Computed values

ZnIn$_2$Te$_2$Se$_2$ (P1, #1) | r2SCAN+rVV10 | phonon free energy at 50 K: 22 meV atom⁻¹ | phonon free energy at 100 K: 15 meV atom⁻¹ | phonon free energy at 200 K: -11 meV atom⁻¹ | phonon free energy at 298 K: -50 meV atom⁻¹ | phonon free energy at 600 K: -210 meV atom⁻¹ | phonon free energy at 1000 K: -483 meV atom⁻¹